Simulation summary

Q: What does r²SCAN+rVV10 give for t-Hf0.5Zr0.5O2:Y (P42/nmc) with 6.25% Y on the cation sublattice and 1.56% charge-compensating V_O on the O sublattice (clamped to the polar phase's (001) plane at +3% biaxial strain, in its own lowest orientation, one quasi-random Hf15Zr15Y2O63 cell) (remark: not checked against measurements; the tetragonal cell is distorted, and is tetragonal only on average)?
A: The calculated band gap (counting any defect levels) is 4.7 eV.

Task: estimate the DFT-PBEsol result for HfO2 in the tetragonal P42/nmc phase with 3.12% anion-site N substitution and compensating vacancies on 1.56% of the O sites (stress-free, Hf32O61N2 cell) (remark: not checked against measurements; the tetragonal cell is distorted, and is tetragonal only on average).
Answer: calculated band gap (counting any defect levels) 3.9 eV